Computed values

- TiFe₅Si₂ (P4/mmm, #123): r²SCAN (remark: the magnetic order is undecided) maximum on-site magnetic moment 2.86 μ_B, magnetisation μ0M 0.54 T, spin polarization ratio at the Fermi energy (absolute value) 75 %, E(lowest non-FM order) − E(FM) -1.4 meV per magnetic atom
- GdMg₄Au₄ (I4/mmm, #139): r²SCAN atomic volume 19 Å3/atom
- CsCl-type GdCd (Pm3̄m, #221): r²SCAN density 8.44 g/cm3, cohesive energy (E_coh) 2.91 eV per atom, density of states at the Fermi energy 0.57 per eV per atom
- Hf₂Nb₂O₉ (Ima2, #46): HSE06 calculated band gap Eg 3.4 eV
- Na₂(N₃)F (C2/m, #12): an optimally tuned hybrid calculated band gap Eg 8.1 eV
- Cu3Au-type HfRh₃: r²SCAN G 126 GPa, E-modulus 321 GPa
- RbCa₂InBr₆ (P2₁/m, #11): HSE06 calculated band gap Eg 4.4 eV
- PdPtS₂ (Pmmm, #47), ISPIN = 1: r²SCAN density 8.08 g/cm3, cohesive energy (E_coh) 4.43 eV per atom
- Mn₃Pt₅ (Im3̄m, #229): r²SCAN formation energy from the elements -0.6 eV per atom
- FeSbAs (Pmn21): r²SCAN formation energy from the elements 0.0 eV per atom
- Hf₂Ru₄BeAs (P4/mmm, #123): r²SCAN G 77 GPa, E-modulus 206 GPa
- Ti₃Tc₃Ge₂Si (P6̄2m, #189): r²SCAN calculated band gap Eg 0.0 eV
- Li₇Fe₂O₂Cl₈ (R3̄m, #166): r2SCAN+U+rVV10 density 2.65 g/cm3, ΔE vs. competing phases 53 meV per atom, density of states at the Fermi energy 0.05 per eV per atom
- BeCr₁₂GeO₂₁ (R3, #146): r2SCAN+U (remark: the magnetic order is undecided) maximum on-site magnetic moment 2.41 μ_B, magnetisation μ0M 0.31 T, E(lowest non-FM order) − E(FM) -42 meV per magnetic atom
- rock-salt ZrC (Fm3̄m, #225): PBE calculated band gap Eg 0.0 eV
- Hg₆Si₃Se₁₁ (P1, #1): r²SCAN formation energy from the elements -0.3 eV per atom